Calculated properties

Q: What does DFT (PBEsol) give for a (112̄0)-oriented La₂Sc₃ surface (space group R3̄m) (5.1 Å slab)?
A: The work function is 3.0 eV.

Q: What does HSE06 hybrid DFT give for P incorporated on the S sublattice (site 2 of 4) in SnBi₄S₇ (space group P3̄m1) (1 of 21 replaced)?
A: The calculated gap between filled and empty levels is 0.361 eV, the net spin moment of the cell is 1 μB and the largest spin moment on one atom is 0.202 μB.

Q: What does PET-OMat-S (machine-learned potential) give for a (101̄0)-oriented Ru₅Co surface (space group R32) (6.6 Å slab)?
A: The surface energy is 3.1 J/m².

Task: estimate the DFT (PBEsol) result for a thin film exposing the (010) face of Ni₃AsS (about 13 Å thick, orientation given in the ordered crystal's axes, with oxygen in place of the outermost sulfur).
Answer: mean distance to the nearest neighbour 2.104 Å, height between the outermost atoms 10.97 Å and distance from a replaced site to the nearest atom of the rest of the film 1.866 Å